Task: estimate the r²SCAN+rVV10 result for EtOH adsorbed on bare WC(0001), ending in W (coverage 1.14 per nm², intact).
Answer: deformation energy of the surface 0.06 eV, deformation energy of the adsorbate 0.03 eV, interaction energy of the deformed adsorbate and surface -1.16 eV and nonlocal dispersion term of the adsorption energy -0.28 eV

Q: What does r2SCAN give for a Ga vacancy near the interface of Al2SiO5 on GaN(0001) (6.1 Å into the GaN from interface 1, the Ga face, (0001), of GaN against Al2SiO5, at a site bonded to 4 N) (remark: one site in one model; one charge is only metastable; the defect moves or rebonds away from this site; not converged with the cell's size; the same calculation in HSE06 missed its lab check)?
A: The transition level above valence band of GaN (+4/+3) is -0.41 eV.